DFT results

β-bismuth monoiodide (space group C2/m), Te on the I site (site 2 of 2), 1 in 12 by optB88-vdW (remark: doubtful: it includes the strain energy of another functional's geometry) => substitution energy 1.2 eV
ordered Ge$_{0.5}$Si$_{0.5}$O$_2$ (010) surface (space group Cmmm), 6.1 Å film by DFT-PBE => electron affinity 5.8 eV
wurtzite aluminum arsenide (10$\bar{1}$0) surface, 10.5 Å film by HSE06@PBE => calculated smallest direct gap 2.411 eV; vs lab value: bulk AlAs (F-43m): smallest direct gap 3.1 eV
zinc silicon phosphide (11$\bar{2}$0) surface (space group P3m1), 7.5 Å film by DFT-PBEsol => surface energy 0.6 J/m²
NiPdSi$_2$ (space group Pmc2$_1$), neutral O interstitial, 32-atom cell by DFT-PBE => largest shift of a host atom 0.424 Å
ordered BiSbS$_{1.5}$Te$_{1.5}$ (space group C2/m) by PBE+D3(BJ) => mean spacing of the layers 9.786 Å
ordered ZnSe$_{0.5}$Te$_{0.5}$ (space group R3m), I on the Se site, 1 in 7 by DFT-r2SCAN => lattice constant a 4.224 Å, lattice constant c 20.56 Å, mean distance from the doped site to its 4 nearest neighbours 2.881 Å, change in volume per atom 3.383 %
Al$_2$Sc$_2$YN$_5$ (space group Immm) by DFT-PBE (remark: doubtful: it includes the strain energy of another functional's geometry) => formation energy -1.4 eV per atom
Pd$_2$MoTiSi$_4$ (space group P4/mmm), Li on the Pd site (next to 2 Pd, 8 Si and 4 Ti), 1 in 8 by DFT-PBEsol => density of states within about 0.4 eV of the Fermi level 0.449 states/eV per atom
Ti$_2$CN (space group R$\bar{3}$m) by DFT-PBE (remark: doubtful: it includes the strain energy of another functional's geometry) => formation energy -1.4 eV per atom
wurtzite beryllium selenide by DFT-PBE => volume 17 Å³ per atom
ordered Cd$_{0.5}$Hg$_{0.5}$Te (space group P$\bar{4}$m2), Ga on the Cd site, 1 in 8 by PET-OMat-S (machine-learned potential) => substitution energy 0.3 eV
wurtzite gallium(III) arsenide (11$\bar{2}$0) surface, 10.1 Å film by PET-OMAD-S (machine-learned potential) => surface energy 0.6 J/m²; vs lab value: GaAs (zinc-blende, F-43m): surface energy 0.86 J/m² ((110) face)
CaIn2 (space group Cmcm), under +1% of biaxial strain in the (10-10) plane by DFT-r2SCAN => density of states within about 0.4 eV of the Fermi level 0.145 states/eV per atom
AlCuNi, (110)-oriented slab, about 12 Å thick, with In for the outermost Al by DFT-PBEsol => work function 4.4 eV
ordered In$_{0.5}$Al$_{0.5}$As$_{0.5}$Sb$_{0.5}$ (space group Pm) by revPBE+D3(BJ) => volume 29 Å³ per atom
Al$_2$YLaO$_6$ (space group R32), Ba on the Y site, 1 in 4 by RPBE (remark: doubtful: it includes the strain energy of another functional's geometry) => substitution energy 3.8 eV
CdZrSb2 (cadmium zirconium antimonide) (space group P3m1, #156) by DFT-PBE => lattice constant a 4.736 Å, lattice constant c 6.263 Å
ordered AlTe$_{0.5}$Se$_{0.25}$S$_{0.25}$ (space group P3m1), Zn on the Al site (site 2 of 4), 1 in 16 by PBEsol+D3 (remark: doubtful: it includes the strain energy of another functional's geometry) => substitution energy 0.8 eV
ordered Ta$_{0.5}$Nb$_{0.5}$Co$_3$ (space group Fm$\bar{3}$m), neutral Ta on the Co site, 32-atom cell by DFT (LDA) => density of states within about 0.4 eV of the Fermi level 1.008 states/eV per atom
Sn$_2$VS$_3$Se$_3$ (space group Cm), two-dimensional (2D) nanosheet, 2 layers by PBE+D3(BJ) => work function 5.5 eV
ordered Sc$_{0.5}$In$_{0.5}$N (space group Pmmn) by DFT-PBEsol => bulk modulus 194 GPa
diamond cubic Si (space group Fd-3m) by DFT-PBE => longitudinal speed of sound in a polycrystal 8.645 km/s, transverse speed of sound in a polycrystal 5.221 km/s, elastic Debye temperature 625.4 K; vs lab value: longitudinal speed of sound 8.929 km/s (298 K, quasi-isotropic), transverse speed of sound 5845 m/s (diamond, 298 K), Debye temperature 640 K (bulk value)
ordered Si$_{0.5}$Sn$_{0.25}$Ge$_{0.25}$ (space group Pm) by DFT-PBE => mean distance from Ge to its 4 nearest neighbours 2.520 Å, mean distance from Sn to its 4 nearest neighbours 2.626 Å